Computed values

SnPd2Zr2 (P42/mnm) by r²SCAN => shear modulus G 54 GPa, Young's modulus E 143 GPa
Ca2Pd2In (P4/mbm) by r²SCAN => shear modulus G 23 GPa, Young's modulus E 62 GPa
TiNi2Cu (I4/mmm) by r²SCAN => shear modulus G 87 GPa, Young's modulus E 228 GPa
MoO3 (P31m) by r²SCAN+rVV10 => shear modulus G 41 GPa, Young's modulus E 109 GPa
SnHgCs2Po4 (I-42m) by r²SCAN+rVV10 => shear modulus G 8 GPa, Young's modulus E 21 GPa
sylvanite AuAgTe4 by r²SCAN+rVV10 => shear modulus G 21 GPa, Young's modulus E 53 GPa
CrSrF4 (Cmc21) by r²SCAN+rVV10 => shear modulus G 21.2 GPa, Young's modulus E 57.5 GPa
VNbSi4 (P6422) by r²SCAN => shear modulus G 151 GPa, Young's modulus E 354 GPa
Mg3Cr2Si3O12 (Ia-3d) by r²SCAN+U => shear modulus G 68.7 GPa, Young's modulus E 181 GPa
PbFCl-type EuOCl by GGA-PBE => shear modulus G 28 GPa, Young's modulus E 72 GPa
Ga2Au2Ca (I4/mmm) by r²SCAN => shear modulus G 16 GPa, Young's modulus E 46 GPa
Hf3GeO8 (I-42m) by r²SCAN => shear modulus G 54 GPa, Young's modulus E 149 GPa